HISS predicts that Ba4AuGa (P4/mmm) has a N(E) within ~0.4 eV of EF of 0.854 states/eV per atom.

DFT (r2SCAN) gives a Fe3Ni2Pt4(100) slab (C2/m, #12) (7.8 Å thick) a N(E) within ~0.2 eV of EF of 0.684 states/eV per atom and a largest local spin magnetic moment μ_spin of 3.318 μ_B.

HISS gives a γ-tellurium(IV) oxide(100) slab (8.6 Å thick) a theoretical band-gap energy of 4.3 eV. In experiments on bulk TeO2 (α, P41212), the optical gap is 3.75 eV.

DFT (r2SCAN) gives the (001) surface of IrSiTe (P21/c) (14.5 Å film) a surface energy of 1.2 J m⁻².

rVV10 gives Bi5SbSe3Te6 (Cm, #8) a bulk modulus B of 33 GPa.

DFT (r2SCAN) gives Ag9AuSn4 (P1, #1) (far configuration) a N(E) within ~0.4 eV of EF of 0.296 states/eV per atom and a pair interaction energy (negative = attractive) of 0.000 eV.

r2SCAN+rVV10 predicts that B2O6PbRa (R-3, #148) has a theoretical max. energy gap near EF of 2.395 eV and a theoretical highest occupied to lowest unoccupied eigenvalue gap of 2.395 eV.

DFT (PBEsol) predicts that CoRh2Ti2Zr (I4mm, #107) (remark: doubtful) has a largest local spin magnetic moment μ_spin of 0.245 μ_B.

hybrid DFT (HSE06) gives a Sb-for-Ge substitution in Ge2HfO8Si (C2/m, #12) (on 1 of 4 sublattice sites) a theoretical max. energy gap near EF of 2.724 eV and a theoretical highest occupied to lowest unoccupied eigenvalue gap of 0.000 eV.

HSEsol gives I6Na2U (R-3, #148) a theoretical band-gap energy of 2.3 eV.

v2-sregTM predicts that a Ca-for-Y substitution (17-fold site) in Si3Y (I4/mmm, #139) (on 1 of 8 sublattice sites) has a N(E) within ~0.4 eV of EF of 0.338 states/eV per atom.

DFT (r2SCAN) gives a CaLa2PdPt2Sn3(110) slab (Amm2, #38) (7.9 Å thick) (remark: doubtful) a N(E) within ~0.2 eV of EF of 0.508 states/eV per atom.